First-principles data

crystal  symmetry  case  method  remark  in-plane Drude plasma frequency [eV]
Ti$_{2}$Cd  I4/mmm, no. 139  +0.8% (001) biaxial strain  GGA-PBEsol  doubtful  3.299